First-principles data

AgSn2 intermetallic (P6_3/mmc) was studied in PBEsol, where its calculated density equals 8.272 g cm⁻³, its average nearest-neighbour interatomic distance equals 2.987 angstrom, its unit-cell parameter a equals 3.264 angstrom, its unit-cell parameter c equals 15.03 angstrom and its mean Sn-site bond distance (CN = 12) equals 3.239 angstrom.

Within HSE06, the sodium selenide NaSe (C2/m) is found to have a calculated density of 3.436 g cm⁻³, an average nearest-neighbour interatomic distance of 2.690 angstrom, a unit-cell parameter a of 6.154 angstrom, a cell parameter along the b axis of 5.912 angstrom, a unit-cell parameter c of 5.977 angstrom and a lattice parameter β (conventional cell) of 115.0 deg. Measurements on NaSe (Li2O2 type, P63/mmc) find a density of 3.35 g/cm³.

Within r²SCAN, Ir4NiAu (P4/mmm) is found to have a calculated density of 19.98 g cm⁻³, an average nearest-neighbour interatomic distance of 2.641 angstrom, a unit-cell parameter a of 2.731 angstrom, a unit-cell parameter c of 11.41 angstrom and a mean Ir-site bond distance (CN = 12) of 2.708 angstrom.

Within r²SCAN, AlTiZnGa intermetallic (Pmmm) is found to have a calculated density of 5.854 g cm⁻³, an average nearest-neighbour interatomic distance of 2.747 angstrom, a unit-cell parameter a of 3.863 angstrom, a cell parameter along the b axis of 3.907 angstrom, a unit-cell parameter c of 3.945 angstrom and a mean Al-site bond distance (CN = 12) of 2.761 angstrom.

HfTiSi (I4/mmm) was studied in r²SCAN, where its calculated density equals 8.252 g cm⁻³, its average nearest-neighbour interatomic distance equals 2.689 angstrom, its unit-cell parameter a equals 3.746 angstrom, its unit-cell parameter c equals 14.60 angstrom and its smallest separation between any titanium atom and another atom equals 2.649 angstrom.

Ba2MgO2Cl2 (C2/m) was studied in r²SCAN, where its calculated density equals 4.194 g cm⁻³, its average nearest-neighbour interatomic distance equals 2.357 angstrom, its unit-cell parameter a equals 12.20 angstrom, its cell parameter along the b axis equals 4.100 angstrom, its unit-cell parameter c equals 7.411 angstrom and its lattice parameter β (conventional cell) equals 120.8 deg.

InGa2P2Bi (Cm) was studied in r²SCAN, where its calculated density equals 5.717 g cm⁻³, its average nearest-neighbour interatomic distance equals 2.454 angstrom, its unit-cell parameter a equals 13.70 angstrom, its cell parameter along the b axis equals 4.154 angstrom, its unit-cell parameter c equals 5.917 angstrom and its lattice parameter β (conventional cell) equals 115.1 deg.

Within r²SCAN, the lithium silver gallium telluride LiAgGa2Te4 (I-4) is found to have a calculated density of 5.234 g cm⁻³, an average nearest-neighbour interatomic distance of 2.670 angstrom, a unit-cell parameter a of 6.363 angstrom, a unit-cell parameter c of 11.98 angstrom and a mean Te-site bond distance (CN = 4) of 2.704 angstrom.

the potassium tantalum fluoride KTaF6 (R-3m) was studied in r²SCAN, where its calculated density equals 4.465 g cm⁻³, its average nearest-neighbour interatomic distance equals 2.021 angstrom, its unit-cell parameter a equals 7.553 angstrom, its unit-cell parameter c equals 7.544 angstrom and its mean K-site bond distance (CN = 12) equals 2.942 angstrom.

the chromium iron iodide CrFe2I6 (C2/m) was studied in r²SCAN+rVV10, where its calculated density equals 5.357 g cm⁻³, its average nearest-neighbour interatomic distance equals 2.717 angstrom, its unit-cell parameter a equals 19.30 angstrom, its cell parameter along the b axis equals 3.858 angstrom, its unit-cell parameter c equals 7.998 angstrom and its lattice parameter β (conventional cell) equals 105.6 deg.

Within r²SCAN, Ca2SiF8 (C2/m) is found to have a calculated density of 3.207 g cm⁻³, an average nearest-neighbour interatomic distance of 1.885 angstrom, a unit-cell parameter a of 9.184 angstrom, a cell parameter along the b axis of 7.019 angstrom, a unit-cell parameter c of 4.434 angstrom and a lattice parameter β (conventional cell) of 109.4 deg.

TlTeO3F (P21/m) was studied in r²SCAN, where its calculated density equals 6.461 g cm⁻³, its average nearest-neighbour interatomic distance equals 1.997 angstrom, its unit-cell parameter a equals 4.522 angstrom, its cell parameter along the b axis equals 7.098 angstrom, its unit-cell parameter c equals 6.471 angstrom and its lattice parameter β (conventional cell) equals 99.05 deg.

Within r²SCAN+D3(BJ), Na2ThBr3Cl3 (P31m) is found to have a calculated density of 3.761 g cm⁻³, an average nearest-neighbour interatomic distance of 2.771 angstrom, a unit-cell parameter a of 7.206 angstrom, a unit-cell parameter c of 6.126 angstrom, an average distance between Br and its 3 nearest neighbours of 2.926 angstrom and an average distance between Cl and its 3 nearest neighbours of 2.766 angstrom.

Ag2GeTe3 (Cmc21) was studied in r²SCAN, where its calculated density equals 5.916 g cm⁻³, its average nearest-neighbour interatomic distance equals 2.652 angstrom, its unit-cell parameter a equals 13.33 angstrom, its cell parameter along the b axis equals 7.723 angstrom, its unit-cell parameter c equals 7.319 angstrom and its average nearest-neighbor distance for tellurium atoms equals 2.600 angstrom.

Within r²SCAN, CdMg4S2Se3 (R3m) is found to have a calculated density of 3.347 g cm⁻³, an average nearest-neighbour interatomic distance of 2.507 angstrom, a unit-cell parameter a of 4.155 angstrom, a unit-cell parameter c of 50.83 angstrom and a mean Mg-site bond distance (CN = 4) of 2.536 angstrom.

Within r²SCAN, Cd3In2GaAs3S3 (Cm) is found to have a calculated density of 5.110 g cm⁻³, an average nearest-neighbour interatomic distance of 2.490 angstrom, a unit-cell parameter a of 7.245 angstrom, a cell parameter along the b axis of 12.56 angstrom, a unit-cell parameter c of 7.253 angstrom and a lattice parameter β (conventional cell) of 109.4 deg.